Calculated properties

| compound | symmetry | theory | zz component of the Sc electric-field-gradient tensor in its principal axis system [×10²¹ V/m²] | ηQ(Sc) | Sc quadrupolar coupling magnitude [MHz] | highest nuclear quadrupole resonance frequency of scandium [MHz] |
|---|---|---|---|---|---|---|
| tetragonal Sc4Ru3Rh | I4/mmm | r2SCAN | 0.15 | 0.89 | 0.780 | 0.153 |